compound  symmetry  system  functional  remark  result
Cr  Im-3m  dilute Mn impurity  r²SCAN  it replaces Cr  heat of solution ΔH_sol from the pure element 0.23 eV; E_sol at the solubility limit 0.23 eV; ΔV on adding the solute 0.2 Å³ per solute atom; impurity magnetic moment 3.3 μB
In₄Sn₃O₁₂  P1  tin self-interstitial (Snᵢ)  r2SCAN with HSE06 band edges  further charges may be stable  trap level E_t − E_v (4+/3+) 2.60 eV; trap depth E_c − E_t (4+/3+) 0.14 eV; trap level E_t − E_v (3+/2+) 2.67 eV; trap depth E_c − E_t (3+/2+) 0.08 eV; trap level E_t − E_v (2+/+) 2.71 eV; trap depth E_c − E_t (2+/+) 0.04 eV
(11-1)-oriented beta-SbO₂ surface  -  terminated by O (out of SbO) over Sb (out of SbO) and O  r²SCAN  -  surface energy σ 0.70 J m⁻²
AgGaGeS₄  I-4  antimony on the germanium site (Sb_Ge)  HSE  -  trap level E_t − E_v (+/0) 1.59 eV; donor ionization energy (+/0) 1.48 eV; acceptor ionization energy (0/−) 1.73 eV; trap depth E_c − E_t (0/−) 1.34 eV